{"formula": "amorphous phase of In-Ga-Zn-O with 10:1:1 cation stoichiometry", "case": "O atom (bonded to 2 In and 1 Ga at 1.83 to 2.13 Å) (the lower in coupling of 2 such), pristine structure from quench run 1", "xc": "r²SCAN with semicore states", "remark": "such values missed their lab check; a learned potential made the glass; the sign means little, as η is near 1", "¹⁷O quadrupole coupling constant (C_Q) [MHz]": -4.03}
{"formula": "amorphous gallium zinc oxide with an atomic Ga:Zn ratio of 1:2", "case": "O atom (bonded to 1 Ga and 2 Zn; 3.23 Å from the defect) at an O vacancy (charge 0; the missing O was bonded to 4 Zn; nearest metals Zn at 1.5 Å, Zn at 1.5 Å, Zn at 1.8 Å, Ga at 2.9 Å and Zn at 3.0 Å)", "xc": "LAK on r²SCAN geometries", "remark": "such values missed their lab check; a learned potential made the glass", "¹⁷O quadrupole coupling constant (C_Q) [MHz]": 5.70}
{"formula": "rutile-phase TiO₂", "case": "(111) film strained 50% of the way to the lattice of SnO2, space group Cc, the ideal rutile cell's axes a ≤ b", "xc": "LDA", "remark": "not checked against measurements", "lattice parameter a [Å]": 4.628, "b-axis lattice constant [Å]": 4.628, "length of lattice vector c [Å]": 2.923, "cell volume divided by the number of formula units [Å³]": 31.26, "largest deviation of α, β or γ from 90° [deg]": 1.9}
{"formula": "Ta(HCl)(NH)Cl₃ adsorbed on the nitrogen-terminated (10-11) face of epsilon-phase TaN", "xc": "rev-vdW-DF2", "remark": "some starts fell apart, so it may be short-lived", "nearest surface N distance from adsorbate Ta [Å]": 2.03, "shortest bond from adsorbate Ta to surface Ta [Å]": 2.86, "nearest surface Ta distance from adsorbate Cl [Å]": 2.55, "nearest surface Ta distance from adsorbate N [Å]": 2.15, "longest Ta-Cl bond length in the adsorbate [Å]": 2.80, "intra-adsorbate Cl–H bond length [Å]": 1.30}
{"formula": "rock-salt Al₀.₇₅Sc₀.₂₅N doped with 16.7 at.% Y (cation basis)", "case": "cell and ions relaxed to zero stress, single Al₂₈Sc₁₂Y₈N₄₈ SQS cell", "xc": "r2SCAN", "remark": "the same calculation in r2SCAN+rVV10 missed its lab check", "ΔE relative to wurtzite [meV per formula unit]": 190.5}
{"formula": "α-In₂Se₃ bilayer with inward-facing fourfold-coordinated sides along the AcBbA BcCaB → AcBbA CaAbC sliding path", "case": "ε_xx = ε_yy = +4%, atomic planes listed from the bottom, A/B/C for anions and a/b/c for cations", "xc": "rev-vdW-DF2", "remark": "not checked against measurements; sensitive to the choice of valence shells; a change to the β form may be easier than sliding", "sliding activation barrier E_a [meV per unit cell]": 27.43, "areal sliding energy barrier [meV/Å²]": 1.780}
{"formula": "SiH₃(NiPr₂) on a (2×2)-O overlayer at fcc hollows on Ir(111), θ_O = 1/4 ML", "case": "not dissociated, surface concentration 0.98E14 cm-2", "xc": "vdW-DF2", "remark": "not checked against measurements; at best metastable, as a reacted form is lower in r2SCAN+rVV10", "adsorption energy (negative if bound) [eV]": -0.68}
{"formula": "the product complex of the gas-phase protolysis InF3 + HI → InF2I + HF", "case": "singlet", "xc": "PBE0-D3(BJ)//ωB97X-D3(BJ)", "remark": "not checked against measurements", "relative enthalpy at 298 K (vs. separated reactants) [kJ/mol]": -156.2}
{"formula": "diamond cubic Si", "case": "substitutional germanium atom adjacent to a substitutional tellurium atom, charge +2, atom: Ge with 3 Si at 2.39 Å and 1 Te at 2.69 Å, part of the defect", "xc": "PBEsol ΔSCF on r²SCAN geometries", "remark": "such values missed their lab check; one k-point can split like atoms by about 0.3 eV; less sure, as charge may have moved towards the hole", "Ge 2p XPS chemical shift vs. Ge on the Si site (q = 0) [eV]": 1.12}
{"formula": "N_O in amorphous Ga-Zn oxide (Ga:Zn = 1:5)", "case": "O site with Zn nearest neighbors at 1.85, 1.94, 2.02 and 2.44 Å before doping, E_C − E_F = 0, energies referred to ½N₂ and ½O₂", "xc": "HSE06 (relaxed in HSE06)", "remark": "a learned potential made the glass; not checked against measurements, and a related check on crystals missed; one site in one model; includes a lasting rearrangement of the glass", "defect formation energy E^f[X^q] for q = 0 [eV]": 4.17, "defect formation energy E^f[X^q] for q = -1 [eV]": 3.24}
{"formula": "interstitial H in amorphous In-Ga-Zn oxide (In:Ga:Zn = 2:2:1)", "case": "168-atom sample no. 8", "xc": "DD-PBE0", "remark": "a learned potential made the glass; the activation energy is too high, to judge by measurements", "percolation threshold energy for long-range hopping above the most stable site, charge state +1 [eV]": 1.28}
{"formula": "reaction 26 NiSi(s) + Ni(dmap)2(g) → 27/2 Ni2Si(s) + 1/2 Si3N4(s) + SiO2(s) + 10 SiC(s) + 12 H2(g)", "case": "dmap: 1-dimethylamino-2-propoxide", "xc": "rev-vdW-DF2", "remark": "this method missed its lab check, putting depositions too far uphill", "ΔE_el for the reaction [eV]": -7.46, "Gibbs reaction energy at 200 °C, all gases at 1 bar each [eV]": -16.00, "Gibbs reaction energy at 300 °C, all gases at 1 bar each [eV]": -17.25, "Gibbs reaction energy at 400 °C, all gases at 1 bar each [eV]": -18.50}
{"formula": "LiIr", "sg": "P-6m2", "case": "(10-11) single crystal, in-plane transport perpendicular to [-12-10], fully diffuse surface scattering (p = 0)", "xc": "r²SCAN + a Boltzmann size-effect model", "remark": "not checked against measurements; its bulk resistivity comes from a calculation that missed its lab check", "resistivity of a 5 nm wide square wire at 295 K [uOhm cm]": 3770, "resistivity of a 10 nm wide square wire at 295 K [uOhm cm]": 2300, "resistivity of a 20 nm wide square wire at 295 K [uOhm cm]": 1580}
{"formula": "bare Cu(111)", "case": "reaction [C8H17S]* + HfCp(NMe2)3 → NMe2* + [C8H17S]Hf(C5H5)(NMe2)2 (HfCp(NMe2)3 = (cyclopentadienyl)tris(dimethylamido)hafnium) at a full inhibitor layer of 1-octanethiol (bound by OctSH → C8H17S* + ½ H2; 6.1 per nm²), less one molecule per cell,, 1.48 nm² cell, gas at 10 Pa", "xc": "transition-state theory on r²SCAN+rVV10", "remark": "not checked against measurements; a lower path may exist; from a constrained structure, not a true saddle; the final products' energy is unknown; with estimated vibrations", "log10 of the net turnover frequency in s⁻¹ at 150 °C, neglecting competing reactions": -71.1, "log10 of the net turnover frequency in s⁻¹ at 250 °C, neglecting competing reactions": -58.0, "log10 of the net turnover frequency in s⁻¹ at 350 °C, neglecting competing reactions": -49.1}
{"formula": "3R-MoS₂", "sg": "R3m", "case": "iron replacing molybdenum", "xc": "DD-RSH-CAM", "shortest Fe–S separation, defect charge -3 [Å]": 2.41, "distance of the Fe atom from the lattice site, charge -3 [Å]": 0.01}
{"formula": "zinc-blende GaAs", "sg": "F-43m", "case": "platinum replacing gallium, dopant-favourable growth limit, (Δμ_Pt, Δμ_Ga) = (-0.94, -0.48) eV with respect to the elements", "xc": "r²SCAN with HSE06 band edges", "remark": "the defect may not keep this charge in a larger cell; not checked against measurements", "energy of formation for net charge -3 with the electron chemical potential at the VBM [eV]": 6.22}
{"formula": "AlMe2Cl adsorbed on hydroxylated wurtzite ZnO(10-10), with 3.0 terminal OH, 3.0 bridging OH and 3.0 H2O per nm²", "case": "not dissociated, surface concentration 0.75E14 cm-2", "xc": "r²SCAN+rVV10", "remark": "not checked against measurements; counts from the monomer, though the vapour can be largely dimers; a bond of the surface opens", "adsorption energy (negative if bound) [eV]": -2.08}
{"formula": "reaction AlH2(acac)* → AlH(acac)* + H* on Al-terminated θ-CuAl2(001)", "case": "acac: acetylacetonate", "xc": "rev-vdW-DF2", "TS Al···H distance (bond cleavage) [Å]": 2.12, "ν_imag of the transition state (magnitude, slab frozen) [1/cm]": 565, "zero-point vibrational energy correction to the forward reaction barrier [eV]": -0.10}
{"formula": "beta-Ga₂O₃", "sg": "C2/m", "case": "chromium replacing gallium, Wyckoff letter i, multiplicity 4, bonded to 6 O, mean bond length 2.00 Å", "xc": "r2SCAN", "Q_Bader(Cr), q = +2 [e]": 2.21, "Q_Bader(Cr), q = +1 [e]": 2.10, "Q_Bader(Cr), q = 0 [e]": 1.89}
{"formula": "splitting of Ti(HBr)(NH₂)Br* into Ti(NH₂)Br* + HBr* on the mixed nitrogen/titanium-terminated TiN(100) surface", "xc": "r²SCAN+rVV10//rev-vdW-DF2", "remark": "the same calculation in rev-vdW-DF2 missed its lab check; freeing the products takes more than this barrier; a reactant or product has no intact minimum", "energy barrier for the surface reaction from the adsorbed initial state [eV]": 0.11}
{"formula": "initially unpassivated NiAl(110) with nitrogen adsorbed to an areal density of 17.3 atoms/nm²", "case": "removal of one surface atom as Ni(g), periodic surface cell, 0.92 nm² in area", "xc": "rev-vdW-DF2//r²SCAN+rVV10", "remark": "not checked against measurements; a rebuilt layer, which a real surface needn't reach; an upper bound", "lowest removal energy found among the sites, with any ligands supplied by the surface [eV]": 4.79}
{"formula": "antiparallel PtSe₂/HfS₂ heterobilayer with AbC AcB stacking (PtSe₂ on top)", "case": "stacking sequence read from the bottom up, capital letters denote anions, lattice-matched by strain", "xc": "HSE06-D3(BJ) on r²SCAN+rVV10 geometries", "remark": "not checked against measurements", "Δφ (electrostatic potential in vacuum, above minus below) [mV]": -45.0}
{"formula": "H-terminated Si(001)-(2×1) under +3.0% biaxial strain", "case": "neutral Ge atom on Si's site, slab model with a 2.51 nm² lateral cell", "xc": "r²SCAN+rVV10", "mean distance from germanium in the sixth atomic layer to its bonded host neighbours [Å]": 2.42, "mean length of the Ge atom's bonds to the host (in the ninth atomic layer) [Å]": 2.42}
{"formula": "beta-Si₃N₄", "sg": "P6₃/m", "case": "carbon replacing silicon adjacent to hydrogen at an interstitial site, total spin moment of 1 μB in the 0 charge state and 0 μB in the -1 charge state, with a metastable structure in the 0 charge state", "xc": "r2SCAN", "remark": "it has rearranged away from the named sites; one charge is never the lowest (negative U); such energies were too low in their lab check", "vertical emission energy for radiative electron capture at charge state 0 [eV]": 2.90, "vertical electron photoionization energy of the defect in charge state -1 [eV]": 4.55, "photon energy of vertical emission on hole capture at charge -1, if radiative [eV]": 0.44, "E_abs for hole photoemission to the valence band from q = 0 (vertical) [eV]": 2.09}
{"formula": "gas-phase dissociative ionization e⁻ + SiMe2Cl → SiMe2⁺ + Cl + 2 e⁻", "xc": "CCSD(T)//ωB97X-D3(BJ)", "remark": "not checked against measurements", "E_th (thermochemical, 0 K) [eV]": 11.57}
{"formula": "CH₂CH(O)CHCH* dissociation into CH₂CHO* and C₂H₂* on Mo(110)", "xc": "optB88-vdW//rev-vdW-DF2", "remark": "not checked against measurements", "surface reaction energy ΔE, each adsorbate in its own cell [eV]": -1.04}
{"formula": "N on S's site beside N on S's site in the same plane in free-standing monolayer 2H-WS2", "xc": "r²SCAN+rVV10", "remark": "such values missed their lab check", "(+/0) charge transition level above the VBM [eV]": -0.31, "(+/0) charge transition level below the CBM [eV]": 2.29, "charge-state transition energy E(+1/0) on the absolute vacuum scale [eV]": -6.27, "(0/−) charge transition level above the VBM [eV]": 1.02, "(0/−) charge transition level below the CBM [eV]": 0.96, "charge-state transition energy E(0/-1) on the absolute vacuum scale [eV]": -4.94}
{"formula": "(101) surface of α-cristobalite SiO₂ with a single-silanol density of 4.9 nm⁻²", "case": "C atom (in C5H15N2Si; bonded to 3 H and N; one of 4 alike) of the adsorbed product of the step O-H* + SiMe2(NMe2)2 → O-SiMe(NMe2)2* + CH4, at a coverage of 0.61/nm²", "xc": "r²SCAN+rVV10", "remark": "the product may have lower forms", "C-H bond length (min) [Å]": 1.09, "length of the longest carbon–hydrogen bond [Å]": 1.10, "d_C-N [Å]": 1.47, "height z (z = 0 at the top heavy atom of the adsorbate-free surface) [Å]": 1.7}
{"formula": "step in which adsorbed RhF₆ and adsorbed Zn react to give adsorbed RhF₅ and adsorbed ZnF on Rh(111)", "xc": "RPBE//rev-vdW-DF2", "remark": "this method puts whole depositions too far uphill", "surface reaction energy ΔE, each adsorbate in its own cell [eV]": -1.59}
{"formula": "zinc-blende InP", "sg": "F-43m", "case": "Ta on In's site, charge +2, no free-carrier scattering", "xc": "HSE06 (partly with r²SCAN force constants) + T-matrix and Boltzmann transport", "remark": "the same calculation in r2SCAN missed its lab check on dopants that give free carriers; the defect's scattering is probably a little low; from a small supercell, whose images affect the defect strongly", "lattice thermal conductivity at 300 K for a defect concentration of 1 × 10¹⁷ cm⁻³ [W/m-K]": 71.4, "lattice thermal conductivity at 300 K for a defect concentration of 1 × 10¹⁸ cm⁻³ [W/m-K]": 68.9, "lattice thermal conductivity at 300 K for a defect concentration of 1 × 10¹⁹ cm⁻³ [W/m-K]": 53.3, "κ_latt(300 K) at a defect concentration of 1×10²⁰ cm⁻³ [W/m-K]": 24.9, "κ_ph (T = 300 K, n_def = 1 × 10²¹ cm⁻³) [W/m-K]": 10.3}
{"formula": "amorphous indium zinc oxide with an atomic In:Zn ratio of 1:3", "case": "In atom (with a share of the trapped electrons; neighbours O at 2.14, 2.19 and 2.20 Å; nearest metal Zn at 2.86 Å; 1.7 Å from the defect) at an O vacancy (charge 0; the missing O was bonded to 1 In and 3 Zn; nearest metals In at 1.7 Å, Zn at 1.8 Å, Zn at 1.9 Å, Zn at 2.3 Å and Zn at 3.4 Å)", "xc": "r2SCAN", "remark": "not checked against measurements; a learned potential made the glass; with the core hole its sign may differ", "ΔE_B(In 1s, initial state) with respect to the pristine-film In average [eV]": 0.29, "In 1s binding energy shift in the initial-state approximation, relative to the same atom without the defect [eV]": 0.32}
{"formula": "L12 Zr₃Al", "case": "r2SCAN lattice parameters and atomic positions", "xc": "PBEsol + Boltzmann transport with a constant mean free path", "remark": "the same calculation in r2SCAN missed its lab check; the mean Hall coefficient's sign depends on the scattering that is assumed", "ordinary low-field Hall coefficient R_H at 295 K (negative for electrons) [×10⁻¹⁰ m³/C]": 2.26}